## tetragonal rutile SnO2, Hg_Sn, charge -1, spin 1/2, about C2h symmetry, nucleus: Sn with 6 O at 2.05 to 2.07 Å, 6.73 Å from the atom with the most spin, mean of 2 alike
DD-PBE0 on HSE06 geometries results
remark: the isotropic part lacks core polarization
isotropic ¹¹⁹Sn hyperfine coupling constant A_iso: -13.7 MHz
axial component b of the tin-119 hyperfine tensor (A∥ = A_iso + 2b): -2.52 MHz